Within r2SCAN, Mg3AgZn2 (P4/mmm) is found to have a density ρ of 4.909 g/cm^3, a nearest-neighbor distance averaged over all atoms of 2.831 Å, an a-axis lattice constant of 3.322 Å, a c lattice constant of 9.547 Å and an avg. NN distance at the Ag site (8 neighbors) of 2.856 Å.
Within SCAN+rVV10, Pb2CdSnSe4 (R3m) (+0.8% uniaxial strain along [0001]) is found to have a strain energy of 0.238 meV/atom and a uniaxial stress σ (positive in tension) of 0.428 GPa.